At the r2SCAN with semicore states level, an In atom (bonded to 5 O at 2.09 to 2.16 Å) in amorphous In-Zn oxide (In:Zn = 1:1) (defect-free, quenched sample 3) (remark: such values missed their lab check, which had only other elements; a learned potential made the glass) shows a ¹¹⁵In nuclear quadrupole coupling constant (C_Q) of 317 MHz.

According to harmonic transition-state theory on r2SCAN+rVV10//rev-vdW-DF2, the reaction SiCl2I2* → SiClI2* + Cl* on Si-terminated C54-TiSi2(111) (remark: the same calculation in rev-vdW-DF2 missed its lab check on barriers) has a log10(k_f/s⁻¹) at 200 °C of 3.3, a log10(k_f/s⁻¹) at 300 °C of 4.9, a log10(k_f/s⁻¹) at 400 °C of 6.1, a log10 of the reverse rate constant in s⁻¹ at 300 °C, per site at unit coverages of -2.6 and a log10 of the fraction of gas-phase collisions with the surface that lead to reaction at 300 °C of -7.6.

According to ωB97X-D3(BJ), gaseous iPr-amd⁻ (singlet, anion of: the neutral radical of the N,N'-diisopropylacetamidinato ligand) has a shortest C–H bond distance of 1.098 Å, a largest bond distance r(C–H) of 1.113 Å, a carbon–carbon bond length of 1.535 Å, a shortest C–N bond distance of 1.324 Å and a largest bond distance r(C–N) of 1.449 Å.

At the r2SCAN with HSE06 band edges level, substitutional chromium on the aluminum site (Cr_Al) in α-Al2O3 (remark: less sure for a partly filled d or f shell; the carriers may be the host's own; a charge may not be stable; the host's gap may be too narrow; this method missed its lab check) shows a (2+/+) charge transition level above the VBM of 0.86 eV and a (2+/+) charge transition level below the CBM of 7.25 eV.

According to PBE0-D3(BJ), the gas-phase reaction Al(iPr-amd)(CH3)2 → Al(CH3CH(CH3)NC(CH2)NCH(CH3)CH3)(CH3) + CH4 (iPr-amd: N,N'-diisopropylacetamidinate) (remark: the same calculation in ωB97M-V missed its lab check on main-group barriers) has a single-step activation enthalpy at 298 K of 241.6 kJ/mol and an entropy change on activation at 298 K and 1 bar, one step of -38 J/(mol K).

According to r2SCAN-D4/SMD//B3LYP-D4, zinc–oxygen bond breaking in Zn(OH)(H2O)2–OSn(OH)3 on reaction with HCl in water (cluster model of an oxide of indium, gallium, zinc or tin, for example IGZO or ITO) (with 3 extra waters treated explicitly, 1 mol L⁻¹ preassembled etchant, metal first coordinates the incoming group) (remark: this method missed its lab check; the change with temperature is unreliable; the metal has fewer neighbors than in many solids, so may react far more easily than its film; the metal may hold too few waters; ωB97M-V's barriers on metals are below measured ones; forms with a further bridge, which can be much lower, were left out) has a log10 k (Eyring, per bond, k in s⁻¹, 80 °C, 1 M preassociated etchant) of 9.5.

According to PBEsol ΔSCF on r2SCAN+rVV10 geometries, a surface Ni atom (bonded to H and 5 Si, and to Ge of the adsorbate; 0.2 Å above the adsorbate-free surface's top heavy atom) beside reacted GeH4 (split into GeH3 (on Ni and Si) and H (on Si)) on bare NiSi (010) substrate (Pnma axes, b < a, c) (adsorption density 0.89 nm⁻²) (remark: its lab check passed, but had no case like this; the thin slab distorts; the surface is metastable, as it has a lower form; other products may be lower) has a ΔBE(Ni 2p3/2) vs. the substrate peak of -0.56 eV.

At the PBEsol on r2SCAN+rVV10 geometries level, the 180° domain wall on (010) in polar orthorhombic (Pca21) Hf0.821Ce0.179O2 (with the tetragonal pattern reversed and the polar layers in register, which is locally Pbca, one random arrangement of 168 sites) (remark: not checked against measurements) shows a domain wall energy of -25 mJ/m² and a mean barrier for the wall to move one step, held flat (with oxygen crossing the cation plane) of 318 mJ/m².

According to LAK + Boltzmann transport with a constant mean free path, Cu2SnTe3 (Imm2) (r2SCAN-relaxed structure, a < c < b) (remark: not checked against measurements; without dispersion, so weakly bound layers or chains may lie too far apart; its Fermi surface is small, so slight doping could change this greatly; it has a gap, or nearly one, in some functional, so may be no metal) has a transverse ordinary magnetoresistance Δρ/ρ_0 (three-axis mean, B × mean free path = 100 T·nm) of 5.0 %, a transverse ordinary magnetoresistance Δρ/ρ_0 (three-axis mean, B × mean free path = 1000 T·nm) of 230 %, an orbital Δρ/ρ (B ∥ I, three-axis average, Bℓ = 100 T nm) of 0.75 % and an orbital Δρ/ρ (B ∥ I, three-axis average, Bℓ = 1000 T nm) of 8.8 %.

At the harmonic transition-state theory on optB88-vdW//rev-vdW-DF2 level, O2 dissociation (O2* → 2 O*) on Rh(111) with 2.0 preadsorbed CH2CHCH2 per nm² (cell cross-section 1.01 nm^2) (remark: the same calculation in rev-vdW-DF2 missed its lab check on clean surfaces' barriers; any barrier to entering the layer is left out) shows a base-10 logarithm of the reaction probability per incident gas molecule at 300 °C, if not blocked by the layer of 0.0.

At the B2GP-PLYP-D3(BJ)//ωB97X-D3(BJ) level, the gas-phase dissociation Si(nBu)F3 → SiF3 + nBu (remark: not checked against measurements) shows a bond cleavage energy at 0 K of 4.15 eV.

At the scalar-relativistic ωB97M-V level, an isolated system of one neutral lithium atom and one neutral scandium atom (lowest state found, E(AB) − E(A) − E(B)) (remark: not checked against measurements) shows a pair potential V(r) at r = 2.2 Å of 0.217 eV and a pair potential V(r) at r = 2.4 Å of 0.016 eV.

According to r2SCAN-D4//ωB97X-D3(BJ), the removal of SiH3 from gaseous Se(SiH3)2 to leave Se(SiH3) (remark: not checked against measurements) has a bond cleavage energy at 0 K of 3.12 eV.

According to ωB97X-D3(BJ), the reactant complex of the gas-phase abstraction Pt(MeCp)(CH3)3 + NH2 → Pt(cyclo[C(CH2)CHCHCHCH])(CH3)3 + NH3 (doublet state) has a S − ΣS(free reactants) at 298 K, 1 bar of -124.5 J/(mol K), a sum of Hirshfeld atomic charges Σq over the fragment from reactant 1 of 0.00 e and a N_α − N_β on the first reactant fragment of 0.02.

At the harmonic transition-state theory on RPBE//rev-vdW-DF2 level, splitting of chemisorbed SiIOCH3 into adsorbed SiOCH3 and an iodine adatom on Si-terminated NbSi2(10-12) shows a log10 of the reverse rate constant in s⁻¹ at 300 °C, per site at unit coverages of 2.3.

At the r2SCAN+rVV10 level, the reaction Mg-O + H2O → Mg-OH + H-O of one molecule with one Mg-O bond in CaMgSi2O6 (amorphous) (at one 1.91 Å bond picked as typical, with the attacked Mg bonded to 4 O, and the leaving O to 1 Si, 1 Mg and 1 Ca at angles of 98° and 142° to the bond) (remark: a learned potential made the glass; other bonds change too) shows a ZPE correction to the energy of the reactant complex (relative to the isolated molecule and pristine glass) of 0.11 eV.

According to RPBE, GaAs (F-43m) ((001)[100] shear loading, all other σ_ij = 0) (remark: not checked against measurements) has an engineering shear strain at peak shear stress of 28 %.

According to RPBE on r2SCAN+rVV10 geometries, one Re atom on free-standing pristine monolayer 1T-PtS2 (remark: not checked against measurements; assumes that the spin changes freely) has an energy barrier for passing through the monolayer from the landing site of 1.54 eV and a barrier to cross the sheet from its most stable binding site of 1.73 eV.

According to RPBE//r2SCAN+rVV10, initially bare Ir(111), after adsorbing 23.6 F per nm² (0.76 nm² cell) (remark: a rebuilt layer, which a real surface needn't reach; r2SCAN+rVV10 missed its lab check on level shifts) has a surface work function of 7.75 eV and a work function change relative to the unmodified surface of 2.39 eV.

According to ωB97M-V//ωB97X-D3(BJ), gaseous WOBr3⁻ (anion of: tribromooxotungsten) has a spin multiplicity of the ground state of 3.

At the r2SCAN level, cleavage fracture on a (111) plane decorated with Sc_Al substitutional defects in Al (Fm-3m) (Sc areal density 3.63 nm⁻², i.e. 1 per 4 in-plane primitive cells, uncharged cell, interlayer spacing 2.30 Å at the cut) (remark: not checked against measurements) shows a relaxed work of separation W_sep (both surfaces combined) of 1.926 J/m2.

At the PBEsol + Boltzmann transport with a constant relaxation time level, S phase (Al2CuMg) (r2SCAN-relaxed structure, a < c < b) (remark: the same calculation in r2SCAN missed its lab check on Hall coefficients for a constant mean free path) shows a normal Hall coefficient at 295 K (low field along a, negative for n-type conduction) of 1.10 ×10⁻¹⁰ m³/C, a low-field Hall coefficient R_0 for H ∥ b at T = 295 K of 1.70 ×10⁻¹⁰ m³/C, a weak-field ordinary Hall constant at 295 K for a c-axis field (positive if hole-like) of 2.23 ×10⁻¹⁰ m³/C and a directional mean of the ordinary Hall coefficient for ω_cτ ≪ 1 at 295 K (R_H < 0 for electrons) of 1.68 ×10⁻¹⁰ m³/C.

According to HISS, substitutional titanium on the germanium site (Ti_Ge) in argutite (GeO2) (spin magnetic moments of 0 and 1 μB in charge states 0 and -1, respectively) (remark: this method missed its lab check) has a (0/-) charge transition level above the VBM of 3.84 eV and a (0/-) charge transition level below the CBM of 1.20 eV.

At the RPBE//rev-vdW-DF2 level, Al(CH3)3 adsorbed on Mo(110) precovered with 7.1 F per nm² (1.12 nm² cell) (remark: the same calculation in rev-vdW-DF2 missed its lab check on clean surfaces; the layer rearranges into a higher form than its reference, and a lower one may exist) shows an adsorption energy E_ads (negative = bound) of 0.22 eV.

According to r2SCAN+rVV10//rev-vdW-DF2, the splitting of surface-bound Ta(NH2)Cl4 into surface-bound TaCl4 and NH2 on the nitrogen-terminated (10-11) face of the epsilon phase of TaN (remark: the same calculation in rev-vdW-DF2 missed its lab check; a bond is so stretched that an adsorbate may be little more than its pieces) has an activation energy from the adsorbed reactant of 0.32 eV.

At the transition-state theory on r2SCAN+rVV10 level, tricarbonyl(2,3-dimethylbutadiene)ruthenium adsorbed on a full inhibitor layer of bis(dimethylamino)dimethylsilane (bound by SiMe2(NMe2)2 → SiC4H12N* + C2H6N*; 1.1 per nm²) on clean TiN(100) (1.78 nm² supercell, gas pressure 10 Pa) (remark: not checked against measurements; with estimated vibrations) shows a log10 of the fractional coverage of physisorbed or chemisorbed intact molecules in equilibrium with the gas at 250 °C, not counting reactions of -5.9.

At the r2SCAN level, ScAl (CsCl type) (1 0 0) APB, Al-rich, displacement vector 1/2[1 -1 1] (remark: not checked against measurements) shows an APB formation energy per unit area, elemental Al as the reservoir of 0.576 J/m2.

According to ωB97M-V//ωB97X-D3(BJ), cleavage of the AsO(OH)–O bond in gas-phase AsO2(OH) (remark: not checked against measurements) has a bond cleavage energy at 0 K of 2.71 eV.

At the PBEsol level, a 5-atom Pt cluster on bare wurtzite ZnO(10-10) (lowest form found, unreacted with the surface) (remark: the same calculation in r2SCAN+rVV10 missed its lab check) shows an energy gain per atom on clustering of isolated adatoms (positive if clustering is favorable) of 1.54 eV and an energy per atom relative to the bulk metal of 1.72 eV.

According to r2SCAN+rVV10, rearranged OH-terminated amorphous InGaZnO4 after adsorption of 6.9 HCl/nm² (1.16 nm^2 surface supercell) (remark: a rebuilt layer, which a real surface needn't reach; from a provisional projection; one patch of a glass that a learned potential made) has a mean ICOHP per H–O bond, added H with 1 O neighbours of -8.90 eV and an average covalent bond order ICOBI between H and O for newly added H bonded to 1 O of 0.72.

At the r2SCAN+rVV10 on r2SCAN geometries level, decohesion at a (111) layer of interstitial hydrogen atoms in Cu (Fm-3m) (H areal density 9.04 nm⁻², i.e. 1 per 2 in-plane primitive cells, uncharged cell, interlayer spacing 2.06 Å at the cut) shows a change in relaxed cleavage energy per hydrogen atom (energy of segregation from the crystal to the cleaved surface, negative means embrittlement) of -0.75 eV and a relative shift of the relaxed separation work from the pure-crystal value of -29.3 %.

At the PBEsol level, CsCl-type LiAg (Pm-3m) (structure optimized with r2SCAN) shows a ballistic conductance per unit area across the (001) plane of 0.769 ×10¹⁵ S/m², a ballistic conductance per unit area across the (110) plane of 0.745 ×10¹⁵ S/m² and a ballistic conductance per unit area across the (111) plane of 0.806 ×10¹⁵ S/m².